First-principles data

formula & case & method & remark & result \\
\hline
Si(100)-(2×1):Cl with one Cl on each dimer atom & etch step (*Ge)2(*GeCl)SiCl + Cl2(g) → (*Ge)2SiCl2 + *GeCl2 (Cl2 breaking the Si-Ge dimer bond; Ge in place of three of the site's Si neighbours), 1.18 nm² supercell & HSE06-D3(BJ)//r2SCAN+rVV10 & not checked against measurements & E_ads before reaction (negative = bound) -0.19 eV; ΔE_rxn (separated reactants → product) -1.30 eV; best-site reaction energy, ΔE_r, with the separated reactants as the zero of energy -1.34 eV \\
(101) surface of α-cristobalite SiO2 with 4.9 F/nm² & ligand transfer F* + SiCl4 → Cl* + SiFCl3, which hands Cl to a top Si atom (originally bonded to 3 O and 1 F), 1.63 nm² supercell & ωB97M-V//r2SCAN+rVV10 & not checked against measurements & E_ads before reaction (negative = bound) -0.39 eV; reaction energy from the separated reactants to the separated products -0.02 eV; reaction energy to the adsorbed products, referenced to the separated reactants, excluding desorption -0.42 eV; desorption energy of the gaseous reaction product 0.40 eV \\